formula	symmetry	theory	mean plasma frequency [eV]
InNb6S8	P-3	r²SCAN+rVV10, from the Fermi surface	2.60